DFT results

crystal & case & functional & remark & average length of the stretching bonds [Å] \\
\hline
α-cristobalite SiO$_{2}$(101) slab bearing 4.9 single silanols (≡Si-OH) per square nanometer of surface & band of the O-H stretch of OH bonded to Hf (the 3rd highest in wavenumber of 3 such; one mode per cell) at the reacting site after the step O-HfCl(OH)2* + H2O → O-Hf(OH)3* + HCl (earlier: HfCl4 binds at O-H and loses Cl as HCl, then H2O replaces the grafted group's Cl with OH, releasing HCl (twice)), A$_{cell}$ = 1.6 nm² & PBEsol & the product may have lower forms & 0.973 \\